cubic SrSnO3 in Pm-3m (+2% uniaxial strain along [001], other dimensions held) was studied in PET-MAD-S 1.6+D3(BJ) (machine-learned potential), where its energy relative to the unstrained cell equals 5.119 meV/atom and its uniaxial stress, positive in tension equals 5.962 GPa.